Calculated properties

At the PBEsol on HSE06 geometries level, the Li(Al)-Mg(Al) associate in 2H-aluminum nitride (charge 0, spin 3/2, about Cs symmetry, nucleus: N with 2 Al at 1.86 Å, 1 Li at 1.97 Å and 1 Mg at 2.08 Å, with the most spin) shows an isotropic hyperfine parameter A_iso of ¹⁴N of 4.49 MHz, a nitrogen-14 anisotropic hyperfine parameter (A∥ − a)/2 of 8.04 MHz, a ¹⁴N quadrupole coupling constant e²qQ/h of 3.93 MHz and a Voronoi atomic spin population ρ of 0.640 electrons.